DFT results

a-H27N31Si42 (2.262 g/cm3)
functional: r2SCAN with HSE06's shift
remark: a learned potential made the glass; this method failed a lab check: refractive index
refractive index n at λ = 633 nm: 2.361

amorphous Al39Zn37Si24 oxide
functional: r2SCAN with HSE06's shift
remark: a learned potential made the glass
refractive index n at λ = 633 nm: 1.694